Mn$_2$CoNiSi$_2$ (Pmc2$_1$), 1 + 1 superlattice | PET-OMat-S (machine-learned potential) | B$_0$: 155 GPa
Ti$_4$Cu$_3$Ni$_3$ (Cmmm), 1 + 1 superlattice | MACE-MPA-0 (machine-learned potential) | B$_0$: 134 GPa
RhPtAg (P2/m), 1 + 1 superlattice | r2SCAN | B$_0$: 199 GPa
BaSrAg$_4$Al$_2$ (Amm2), 1 + 1 superlattice | PET-OMat-S (machine-learned potential) | B$_0$: 35 GPa
ZrTaV4 (Pmma), 2 + 2 superlattice | PBEsol | B$_0$: 175 GPa
V$_2$Ni$_3$Pd$_3$ (Pmmm), 1 + 1 superlattice | PET-OMat-S (machine-learned potential) | B$_0$: 191 GPa
Pd2Pt2NiCu3 (P4mm), 1 + 1 superlattice | PBEsol | B$_0$: 210 GPa
CaNiSnGe$_2$ (I4mm) | PET-OMat-S (machine-learned potential) | B$_0$: 71 GPa
Ti$_2$MgZnGa$_2$ (P-6m2), 1 + 1 superlattice | PBEsol | B$_0$: 105 GPa
Cs2Al2BiAsH2 (P3m1), 1 + 1 superlattice | PET-MAD-S 1.6 (machine-learned potential) | B$_0$: 29 GPa
CrRu$_2$Ga$_2$ (I4/mmm) | MACE-MPA-0 (machine-learned potential) | B$_0$: 186 GPa
ZrPdPtSi$_2$ (I-4m2) | PET-OMAD-S (machine-learned potential) | B$_0$: 177 GPa
Co3Ni3Pt2 (Pmmn), 2 + 2 superlattice | PBEsol | B$_0$: 242 GPa
MoSi2-type Au2Al (I4/mmm) | HSE06 | B$_0$: 145 GPa
Cr4AsP (P4/mmm), 1 + 1 superlattice | PET-OMat-S (machine-learned potential) (remark: not the ground state) | B$_0$: 151 GPa
cassiterite (SnO$_2$) | r2SCAN | B$_0$: 208 GPa; vs measured: bulk modulus = 212.3 GPa (adiabatic)